monoclinic ZrO<sub>2</sub>, hydrogen at an interstitial site paired with an yttrium-on-zirconium substitution, charge -1, spin 1/2, about C1 symmetry, nucleus: Y with 7 O at 2.16 to 2.36 Å, part of the defect, 4.25 Å from the atom with the most spin by PBEsol on HSE06 geometries (remark: hardly checked against measurements for such a metal; this charge is never the stable one; the isotropic part lacks core polarization) → ⁸⁹Y isotropic hyperfine coupling constant 0.00 MHz, ⁸⁹Y uniaxial hyperfine constant (A∥ − a<sub>iso</sub>)/2 -0.04 MHz
cubic Y2O3 in Ia-3, Fe on Y's site, charge 0, spin 5/2, on the Y site with 6 O at a mean 2.28 Å, about S6 symmetry, nucleus: Y with 6 O at 2.25 to 2.32 Å, 3.44 Å from the atom with the most spin, mean of 6 alike by PBEsol on HSE06 geometries (remark: hardly checked against measurements for such a metal; the isotropic part lacks core polarization) → ⁸⁹Y isotropic hyperfine coupling constant -1.10 MHz, ⁸⁹Y uniaxial hyperfine constant (A∥ − a<sub>iso</sub>)/2 -0.16 MHz
ordered Hf<sub>0.5</sub>Zr<sub>0.5</sub>O<sub>2</sub> in No. 7, yttrium-on-zirconium substitution paired with an yttrium-on-zirconium substitution, polar orthorhombic phase, Hf and Zr in alternate (001) planes, charge -1, spin 1/2, about C1 symmetry, nucleus: Y with 7 O at 2.16 to 2.35 Å, part of the defect, 4.43 Å from the atom with the most spin by PBEsol on HSE06 geometries (remark: this charge is never the stable one; the isotropic part lacks core polarization) → ⁸⁹Y isotropic hyperfine coupling constant -0.66 MHz, ⁸⁹Y uniaxial hyperfine constant (A∥ − a<sub>iso</sub>)/2 -0.18 MHz